monoclinic HfO2 (P21/c), C on Hf's site, neutral, C relaxed off the site, like an interstitial beside a vacancy, 1e20 defects/cm³ by r²SCAN + T-matrix and Boltzmann transport (remark: this method missed its lab check; the host's anharmonic force constants fit less well than usual) -> ⟨τph-def⁻¹⟩ at 1.5 THz 13 ns⁻¹, ⟨τph-def⁻¹⟩ at 2 THz 41 ns⁻¹, ⟨τph-def⁻¹⟩ at 3 THz 100 ns⁻¹, ⟨τph-def⁻¹⟩ at 4 THz 110 ns⁻¹, ⟨τph-def⁻¹⟩ at 6 THz 140 ns⁻¹, ⟨τph-def⁻¹⟩ at 8 THz 150 ns⁻¹
a-SiO2 (4.1 OH/nm²), surface Si atom (bonded to 3 O, and to O of the adsorbate; 1.3 Å below the adsorbate-free surface's top heavy atom) beside reacted benzaldehyde (inserted into a surface Si-O bond), adsorption density 0.69 nm⁻² by PBEsol ΔSCF on r²SCAN+rVV10 geometries (remark: its lab check passed, but had no case like this; one small patch, and a learned potential made the glass; the surface is metastable, as it has a lower form; other products may be lower) -> Si 2p3/2 core-electron binding energy (CEBE) from the adsorbate-free substrate's vacuum level on a scale anchored to one measured line 108.70 eV, binding energy offset of the silicon 2p3/2 photoemission peak from the substrate's own peak 0.11 eV
scandium trialuminide (No. 221), neutral V_Sc, Sc chemical potential set to that of the pure element by RPBE on rescaled r²SCAN geometries (remark: not checked against measurements) -> formation energy E_f 2.18 eV
CoHCl* + H* → CoCl* + H2* step on the (110) surface of CoAl with mixed Al/Co termination by rev-vdW-DF2 (remark: this method puts whole depositions too far uphill; the program warned about an electronic state) -> energy change of the surface reaction, each species adsorbed on its own 1.11 eV
missing O atom near the SiO2-on-Si3N4 interface, with the Fermi level at the a-Si3N4 VBM and O2 molecules as reference state, 2.6 Å into a-SiO2 from interface 2, 2 silicon neighbors by r2SCAN (remark: one site in one model; not converged with the cell's size; not checked against measurements) -> E_form(q = +2) 4.69 eV
silicon nitride (No. 176), β-Si3N4 structure, uniaxial tensile stress along [10-11] by r2SCAN -> tensile modulus at low strain 332 GPa
clean tungsten (110) surface, reaction SiMe3(OMe) → C4H11OSi* + H* (by C-H scission; SiMe3(OMe) = methoxytrimethylsilane), 1.13 nm² of surface per supercell by r²SCAN+rVV10 (remark: not checked against measurements) -> ΔE, separated reactants → adsorbed products, annealed surface -2.31 eV
Co(CO)3(NO) on the bare p(2×2)-reconstructed Si(100) surface with buckled dimers, intact molecule, surface coverage 0.85 nm^-2 by r²SCAN+rVV10 -> largest adsorption-induced change in Co-C bond length 0.151 angstrom
solid Zr(C14H20NSi2)(NMe2) (C14H20NSi2 has SMILES C[Si](C)([N-][Si](C)(C)[c-]1cccc1)[c-]1cccc1), crystalline molecular solid, P21/c symmetry, primitive-cell Z = 4 by r²SCAN+rVV10//rev-vdW-DF2 (remark: the same calculation in rev-vdW-DF2 missed its lab check on differences between like compounds) -> static sublimation energy without vibrational contributions 123.1 kJ/mol, sublimation enthalpy at 298 K from the static energy with a −2RT correction 118.1 kJ/mol
the gas-phase dissociative electron attachment e⁻ + VOBr3 → VBr3 + O⁻ by CCSD(T)//ωB97X-D3(BJ) (remark: not checked against measurements; some of this molecule's thresholds have a large triples correction) -> 0 K thermochemical threshold energy 4.71 eV
Ta (Im-3m), free-standing 0.46 nm diameter [100] nanowire, 3 atoms per repeat by r2SCAN (remark: magnetic here, unlike the bulk, perhaps spuriously) -> average bond length change upon relaxation from the ideal cut -7.1 %, maximum wire width measured from nucleus to nucleus 2.4 angstrom
rutile titanium dioxide, Ga_Ti, charge 0, spin 1/2, about C1 symmetry, nucleus: O with 1 Ga at 2.04 Å and 2 Ti at 2.14 Å, with the most spin by PBEsol on HSE06 geometries -> ¹⁷O hyperfine coupling (Axx + Ayy + Azz)/3 -20.7 MHz, ¹⁷O dipolar hyperfine coupling T (A∥ = a_iso + 2T) -77.0 MHz, CQ(¹⁷O) -6.33 MHz, atomic spin population (Voronoi partitioning) 0.535 electrons